Q: What does DFT (PBEsol) give for a sheet of PbBi2Te4?
A: The VBM depth below vacuum is 5.41 eV.

Task: estimate the PW91 result for a two-dimensional structure of GeSb2Te4 (remark: doubtful).
Answer: VBM depth below vacuum 4.60 eV

Task: estimate the DFT (PBE) result for a two-dimensional structure of Ge2PBr (-2.4% uniaxial strain along the shortest lattice vector).
Answer: VBM depth below vacuum 5.49 eV

Task: estimate the PBEsol+D3(BJ) result for a sheet of Sb2SSeI2 (-3% biaxial strain in its plane).
Answer: VBM depth below vacuum 5.82 eV

Q: What does PBE0@PBE give for a sheet of BO2N (+1% uniaxial strain in its plane, at right angles to a shortest lattice vector, other dimensions held) (remark: doubtful)?
A: The VBM depth below vacuum is 9.06 eV.

Task: estimate the HSE06@PBE result for a two-dimensional structure of ZnBi2Te4 (+3.6% equibiaxial in-plane strain).
Answer: VBM depth below vacuum 5.51 eV

Q: What does DFT (r2SCAN) give for a two-dimensional structure of WMoS4 (+1.5% equibiaxial in-plane strain)?
A: The VBM depth below vacuum is 5.93 eV.

Q: What does hybrid DFT (HSE06) give for a two-dimensional structure of GeTe?
A: The VBM depth below vacuum is 4.13 eV.

Task: estimate the rSCAN result for a sheet of MoO3 (+3% biaxial strain in its plane).
Answer: VBM depth below vacuum 9.11 eV

Q: What does DFT (PBE) give for a sheet of GeS?
A: The VBM depth below vacuum is 4.91 eV.

Q: What does PBE0@PBE give for a two-dimensional structure of HfNBr (+1% equibiaxial in-plane strain)?
A: The VBM depth below vacuum is 7.19 eV.

Task: estimate the HSE06@PBE result for a sheet of CaH4ZnO4 (+0.5% biaxial strain in its plane).
Answer: VBM depth below vacuum 5.96 eV

Q: What does PBE+rVV10L give for a two-dimensional structure of WMoTe4 (+2.4% equibiaxial in-plane strain)?
A: The VBM depth below vacuum is 4.93 eV.

Task: estimate the DFT (PBE) result for a two-dimensional structure of PbO (+1% equibiaxial in-plane strain).
Answer: VBM depth below vacuum 4.05 eV

Q: What does DFT (PBEsol) give for a two-dimensional structure of WSSe?
A: The VBM depth below vacuum is 5.39 eV.

Task: estimate the DFT-LDA result for a two-dimensional structure of GaTe (+2% equibiaxial in-plane strain).
Answer: VBM depth below vacuum 5.40 eV

Task: estimate the HSE03 result for a two-dimensional structure of WMoSe4.
Answer: VBM depth below vacuum 5.50 eV

Task: estimate the DFT (PBEsol) result for a two-dimensional structure of HSnPO3.
Answer: VBM depth below vacuum 6.07 eV

Task: estimate the DFT (PBEsol) result for a two-dimensional structure of MoSSe (+3% equibiaxial in-plane strain) (remark: doubtful).
Answer: VBM depth below vacuum 5.40 eV

Q: What does hybrid DFT (HSE06) give for a two-dimensional structure of CdCl2?
A: The VBM depth below vacuum is 8.89 eV.

Task: estimate the PBEsol+D3 result for a two-dimensional structure of Bi2AsSb3Se4Te5 (remark: doubtful).
Answer: VBM depth below vacuum 4.80 eV

Q: What does DFT (r2SCAN) give for a two-dimensional structure of ZrSe3?
A: The VBM depth below vacuum is 5.50 eV.

Task: estimate the DFT-LDA result for a two-dimensional structure of Ge2MoCrTe6.
Answer: VBM depth below vacuum 5.19 eV

Task: estimate the WC result for a two-dimensional structure of CrSBr (in-plane uniaxial ε = +1.2%, ⊥ shortest lattice translation).
Answer: VBM depth below vacuum 5.98 eV